Calculated properties

Formula  Space group  Method  k (film, λ = 365 nm)  n (film, λ = 365 nm)
Ag3Bi4O12  Im-3  r2SCAN+rVV10, with independent particles  0.92  1.73
Y2MnSi2  C2/m  r2SCAN, with independent particles  2.20  2.56
Y2PdSb2  P63mc  r2SCAN+rVV10, with independent particles  1.83  2.72
MgCu2-type BaRh2  -  r2SCAN, with independent particles  2.40  2.78
Heusler Au2ZrIn  Fm-3m  r2SCAN, with independent particles  2.65  2.32
γ-B  -  r2SCAN with the gap of HSE06, with independent particles  0.88  3.21
Pm6BiO12  R-3  r2SCAN, with independent particles  0.34  2.17
anti-PbO-type CoSe  -  r2SCAN, with independent particles  1.58  1.96
Sc3Se3S  Cm  r2SCAN, with independent particles  1.34  2.81
VPtAl  P63/mmc  r2SCAN, with independent particles  2.39  2.41
Heusler Au2TiIn  -  r2SCAN, with independent particles  2.48  2.63
HfTa2N  P4/nmm  r2SCAN, with independent particles  1.95  2.18
Sc5O7  C2/m  r2SCAN, with independent particles  0.03  2.02
HfTaN  P4/nmm  r2SCAN, with independent particles  1.52  2.49
YHg2Te  Cmcm  r2SCAN+rVV10, with independent particles  2.85  2.36
Zn2Co3O8  P63mc  r2SCAN with the gap of HSE06, with independent particles  0.91  2.81